Simulation summary

| compound | symmetry | case | theory | result |
|---|---|---|---|---|
| perovskite CaZrS3 | Pnma | Al on Zr's site, in the growth that favours it most | r2SCAN with HSE06 band edges | formation energy with Fermi level in mid gap 0.96 eV |
| Er1 Pd1 Tl1 | P-62m, #189 | (11-21) surface, terminated by 2 Pd over 2 Er | r2SCAN | work function 3.6 eV |
| Ge6 La4 Mg7 | C2/m, #12 | V_Mg× center, Wyckoff 2a, (x, y, z) = (0, 0, 0), Mg-rich chemical potentials | r2SCAN | formation energy 0.4 eV |
| AlAs0.754P0.246 | F-43m, #216 | randomly mixed alloy | r2SCAN | mixing energy 3.8 meV/atom; interaction parameter 0.041 eV per shared site; density 3.39 g/cm³; volume above Vegard's law -0.1 % |